1. NbAgAu (space group No. 194): HSE06 N(E) within ~0.2 eV of E_F 0.310 states/eV per atom, G_VRH 70.52 GPa, VRH Young's modulus 185.7 GPa, elastic stiffness coefficient c11 289.7 GPa, elastic stiffness coefficient c12 130.8 GPa, elastic stiffness coefficient c13 69.84 GPa
2. Co3Ag2Ru3 (space group No. 156), fixed Co3Ag2Cu3 cell: PBEsol (remark: doubtful) N(E) within ~0.2 eV of E_F 1.002 states/eV per atom, degree of spin polarisation around E_F -12.87 %, largest on-site spin moment 1.433 μ_B
3. ordered BaCdZn0.5Hg0.5Au2 (space group No. 21): r2SCAN (remark: doubtful) N(E) within ~0.2 eV of E_F 0.456 states/eV per atom
4. Mg2TeH2 (space group No. 139): LDA N(E) within ~0.2 eV of E_F 0.128 states/eV per atom
5. LaAl2Si2 (space group No. 164), +3% biaxial strain parallel to (0001), zero out-of-plane strain: PBEsol+D3 N(E) within ~0.2 eV of E_F 0.384 states/eV per atom, strain energy 19.30 meV per atom, average in-plane stress (tensile positive) 4.620 GPa
6. ScCo3B2 (space group No. 191), +3% [11-20] uniaxial strain: LDA N(E) within ~0.2 eV of E_F 0.490 states/eV per atom, strain energy 8.885 meV per atom, axial stress under uniaxial loading (tensile positive) 9.252 GPa
7. WS (space group I41md): SCAN+rVV10 N(E) within ~0.2 eV of E_F 0.630 states/eV per atom, ⟨v_F⟩ 4.707 10⁵ m/s
8. ordered Ba0.5Sr0.5PtGe3 (space group No. 38), -1% [001] uniaxial strain: optB86b-vdW N(E) within ~0.2 eV of E_F 0.327 states/eV per atom
9. BaMgIn3 (space group No. 119), +1% biaxial strain parallel to (001), zero out-of-plane strain: LDA (VWN) N(E) within ~0.2 eV of E_F 0.358 states/eV per atom
10. TiNb5 (space group C2/m): r2SCAN-L N(E) within ~0.2 eV of E_F 1.580 states/eV per atom
11. Hf2NS (space group No. 194): HISS N(E) within ~0.2 eV of E_F 0.341 states/eV per atom
12. PtAg3 (space group No. 221), -1% (111) biaxial strain: HSE06 N(E) within ~0.2 eV of E_F 0.253 states/eV per atom, ⟨v_F⟩ 10.85 10⁵ m/s, strain energy 2.087 meV per atom, average in-plane stress (tensile positive) -2.184 GPa
13. MgCuZn2 (space group No. 119): HSE06 N(E) within ~0.2 eV of E_F 0.202 states/eV per atom, ⟨v_F⟩ 12.91 10⁵ m/s
14. BaHfRuAs2 (space group No. 119): optB86b-vdW N(E) within ~0.2 eV of E_F 0.538 states/eV per atom
15. Sc3Zn2In (space group P4/mmm): vdW-DF2 N(E) within ~0.2 eV of E_F 0.875 states/eV per atom
16. ScPd2Ga (space group No. 123): LDA N(E) within ~0.2 eV of E_F 0.541 states/eV per atom, ⟨v_F⟩ 4.934 10⁵ m/s
17. Sr2CuZn (space group No. 160): PBEsol N(E) within ~0.2 eV of E_F 0.653 states/eV per atom, ⟨v_F⟩ 5.053 10⁵ m/s
18. TaAu (space group No. 129): r2SCAN+SOC N(E) within ~0.2 eV of E_F 0.944 states/eV per atom
19. SrLaN4 (space group C2): LDA N(E) within ~0.2 eV of E_F 0.513 states/eV per atom
20. ZrCu2Ni2Ga (space group No. 44), +1% biaxial strain parallel to (001), zero out-of-plane strain: vdW-DF N(E) within ~0.2 eV of E_F 0.730 states/eV per atom
21. RhPdCu6 (space group P4/mmm): MS2 (remark: doubtful) N(E) within ~0.2 eV of E_F 0.702 states/eV per atom
22. PdAl2 (space group No. 189): LDA N(E) within ~0.2 eV of E_F 0.324 states/eV per atom
23. TaIrRhNi (space group No. 47), fixed HfIrRhNi cell: PBEsol+SOC N(E) within ~0.2 eV of E_F 0.837 states/eV per atom, largest on-site spin moment 0.096 μ_B, maximum absolute m_orb over all atomic sites 0.009 μ_B
24. Ga2AlAsN2 (space group No. 156): HSE06 N(E) within ~0.2 eV of E_F 0.091 states/eV per atom